First-principles data

crystal & space group & functional & result & expt. \\
\hline
Mn$_4$HTe$_2$Br$_3$ & P2$_1$, No. 4 & r2SCAN+rVV10 & density 4.55 g/cm^3; decomposition energy ΔE$_d$ (compound minus competing phases) 88 meV atom⁻¹; E$_{coh}$ per atom 3.26 eV/atom & - \\
UB2 & P6/mmm & r2SCAN & density 12.90 g/cm^3; decomposition energy ΔE$_d$ (compound minus competing phases) -128 meV atom⁻¹; E$_{coh}$ per atom 6.55 eV/atom; N(E$_F$) 0.66 per eV per atom & density 12.71 g/cm³ (AlB2 type, theoretical (X-ray) density), cohesive energy 430.3 kcal/mol (derived from formation enthalpy at 298 K) \\
NbTcO$_4$ & I4$_1$md, No. 109 & r2SCAN & density 6.24 g/cm^3; decomposition energy ΔE$_d$ (compound minus competing phases) 7 meV atom⁻¹; E$_{coh}$ per atom 6.30 eV/atom & - \\
CaNiO$_2$ & R$\bar{3}$m, No. 166 & r2SCAN+U & density 4.88 g/cm^3; decomposition energy ΔE$_d$ (compound minus competing phases) 57 meV atom⁻¹ & - \\
NbVP2S6 & C2 & r2SCAN & density 3.20 g/cm^3; decomposition energy ΔE$_d$ (compound minus competing phases) 118 meV atom⁻¹; E$_{coh}$ per atom 4.25 eV/atom & - \\
SrSc$_2$O$_2$ & P4/mmm, No. 123 & r2SCAN & density 3.36 g/cm^3; decomposition energy ΔE$_d$ (compound minus competing phases) 89 meV atom⁻¹; E$_{coh}$ per atom 5.59 eV/atom; N(E$_F$) 0.40 per eV per atom & - \\
GeW$_2$O$_6$ & P2$_1$/c, No. 14 & r2SCAN & density 6.87 g/cm^3; decomposition energy ΔE$_d$ (compound minus competing phases) 89 meV atom⁻¹; E$_{coh}$ per atom 6.08 eV/atom; N(E$_F$) 0.17 per eV per atom & - \\
Mg$_2$TiO$_4$ & P$\bar{3}$, No. 147 & r2SCAN & density 3.29 g/cm^3; decomposition energy ΔE$_d$ (compound minus competing phases) 71 meV atom⁻¹; E$_{coh}$ per atom 5.87 eV/atom & Mg2TiO4 (cubic, Fd-3m): density 3520 kg/m³ \\
AgSbTeS & Pnma, No. 62 & vdW-DF3-opt2 & density 5.81 g/cm^3 & - \\
Ti$_2$CuSn & Pmmn, No. 59 & r2SCAN & density 6.92 g/cm^3; decomposition energy ΔE$_d$ (compound minus competing phases) 58 meV atom⁻¹; E$_{coh}$ per atom 4.39 eV/atom; N(E$_F$) 0.47 per eV per atom & - \\
LaSbSe & Pnma, No. 62 & r2SCAN+rVV10 & density 6.57 g/cm^3; E$_{coh}$ per atom 4.88 eV/atom & - \\
BaTi$_5$Al$_3$ & P4/nmm, No. 129 & r2SCAN & density 3.92 g/cm^3; decomposition energy ΔE$_d$ (compound minus competing phases) 144 meV atom⁻¹; E$_{coh}$ per atom 4.21 eV/atom; N(E$_F$) 0.66 per eV per atom & - \\